Computed values

Hg2GeSiP4 [I-4] by r²SCANh => calculated least direct gap 1.52 eV, calculated band gap with spin-orbit coupling 1.51 eV, density 6.01 g/cm³, energy above competing phases 1 meV/atom
BaSi6N8 [Imm2], (011) surface by DFT (r2SCAN) => surface energy 2.28 J/m²